crystal; symmetry; case; method; result
Sc4SbTe4; C2/m; under uniaxial strain of +2% in the [001] direction; HSE06; "average DOS within approximately ±0.2 eV of the Fermi level 0.260 states/eV per atom; strain energy per atom 2.090 meV per atom; uniaxial stress σ (positive in tension) 1.188 GPa"
MgPd5Al4; P4/mmm; (100) plane strained biaxially by -3%, remaining dimensions unchanged; HSE06; average DOS within approximately ±0.2 eV of the Fermi level 0.253 states/eV per atom
Nb4V2Mo3; P-3m1; -1% (0001) biaxial strain; OFR2; average DOS within approximately ±0.2 eV of the Fermi level 1.084 states/eV per atom
InAg2Sb; P21/m; -; PBEsol; average DOS within approximately ±0.2 eV of the Fermi level 0.347 states/eV per atom
VPdAu; Pmmm; under uniaxial strain of -1% in the [001] direction; OFR2; average DOS within approximately ±0.2 eV of the Fermi level 0.735 states/eV per atom
IrPd5; C2/m; -; optB88-vdW; average DOS within approximately ±0.2 eV of the Fermi level 1.712 states/eV per atom
CoFe6; R-3m; -; r2SCAN; average DOS within approximately ±0.2 eV of the Fermi level 1.608 states/eV per atom
Pt4Ni4Ga; I4/mmm; -; HSEsol; "average DOS within approximately ±0.2 eV of the Fermi level 0.335 states/eV per atom; DOS spin polarization near E_F -39.68 %; maximum site-projected spin moment 0.996 μB"
MoCr3Al2C2; P3m1; -; BLYP; average DOS within approximately ±0.2 eV of the Fermi level 0.767 states/eV per atom
Co2Pt3Ni3; Pm; -; HSE06; "average DOS within approximately ±0.2 eV of the Fermi level 0.306 states/eV per atom; DOS spin polarization near E_F -22.54 %; maximum site-projected spin moment 2.407 μB"
Pd2SSe; P-4m2; -; LDA (VWN); "average DOS within approximately ±0.2 eV of the Fermi level 0.326 states/eV per atom; average v_F 2.134 10⁵ m/s"
ZrIr2Si; Cmcm; -2.25% (010) biaxial strain; vdW-DF-cx; average DOS within approximately ±0.2 eV of the Fermi level 0.562 states/eV per atom
V3Cr5; P4/mmm; -; optB86b-vdW; average DOS within approximately ±0.2 eV of the Fermi level 0.622 states/eV per atom
V2Pt3; Immm; +1.5% biaxial strain in the (100) plane; OFR2; average DOS within approximately ±0.2 eV of the Fermi level 0.829 states/eV per atom
La2FeZnO6; R-3; -; PBEsol; "average DOS within approximately ±0.2 eV of the Fermi level 0.573 states/eV per atom; DOS spin polarization near E_F -99.95 %; maximum site-projected spin moment 1.702 μB"
Ca3BiO6; R-3; using the Sr3BiO6 cell parameters; r2SCAN; average DOS within approximately ±0.2 eV of the Fermi level 1.484 states/eV per atom